With LAK, we obtain for N interstitial in a stack of amorphous SiO₂ between two TiN(001) electrodes with 1.7 more O per nm² (2.0 Å from the outermost atomic plane of the electrode at interface 1, 8.6×10¹³ cm⁻²) (remark: one site in one model; another form of the defect shifts it differently; only its sign was checked against measurements) a change in electron barrier height, ΔΦB,n (positive = higher EWF) of 0.25 eV.
Calculations on oxygen on nitrogen's site in a stack of monoclinic HfO₂(010) sandwiched between TiN(001) electrodes (at a depth of 4.2 Å into the electrode from interface 2, bonded to 6 Ti, 9.4×10¹³ cm⁻²) with PBEsol (remark: one site in one model; only its sign was checked against measurements) yield a change in electron barrier height, ΔΦB,n (positive = higher EWF) of 0.00 eV.
With HSE06, we obtain for interstitial F in a stack of amorphous SiO2 between W(110) electrodes with 1.8 more O per nm² (1.6 Å from the electrode's outer plane at interface 1, 8.8×10¹³ per cm²) (remark: one site in one model; only its sign was checked against measurements) a change in electron barrier height, ΔΦB,n (positive = higher EWF) of 0.07 eV.
Calculations on C occupying one O site in a stack of orthorhombic-phase Hf₀.₅Zr₀.₅O₂ between (111)-oriented TiN electrodes (d = 1.4 Å from the electrode's outermost plane, interface 1, 3 Ti + 1 Zr coordination, 6.3×10¹³ cm^-2) with HSE06 (remark: one site in one model; the defect moves or rebonds away from this site; the oxide holds a little charge at the Fermi level; run without spin; only its sign was checked against measurements) yield a change in electron barrier height, ΔΦB,n (positive = higher EWF) of 0.00 eV.
Calculations on H interstitial in an electrode/dielectric/electrode stack of (001)-oriented monoclinic HfO₂ between TaC(001) (1.9 Å from the outermost atomic plane of the electrode at interface 1, 7.5×10¹³ cm⁻²) with HSE06 (remark: one site in one model; only its sign was checked against measurements) yield a change in electron barrier height, ΔΦB,n (positive = higher EWF) of 0.14 eV.
Calculations on N_i defect in an MIM stack, Mo(110)/a-Al₂O₃/Mo(110) (1.3 Å from the outermost atomic plane of the electrode at interface 1, 8.9×10¹³ cm⁻²) with LAK (remark: one site in one model; only its sign was checked against measurements) yield a change in electron barrier height, ΔΦB,n (positive = higher EWF) of -0.08 eV.
With HSE06, we obtain for interstitial H in a stack of orthorhombic Hf0.5Zr0.5O2 between W(001) electrodes (1.4 Å from the electrode's outer plane at interface 1, 7.5×10¹³ per cm²) (remark: one site in one model; only its sign was checked against measurements) a change in electron barrier height, ΔΦB,n (positive = higher EWF) of -0.01 eV.
With PBEsol, we obtain for a W vacancy in a stack of amorphous Al2O3 between W(110) electrodes with 6.2 more O per nm² (interface 1, first electrode layer from the oxide, 2 oxygen and 6 tungsten neighbours, N = 8.8×10¹³ cm⁻²) (remark: one site in one model; includes a wider rearrangement of the stack; only its sign was checked against measurements) a change in electron barrier height, ΔΦB,n (positive = higher EWF) of 0.33 eV.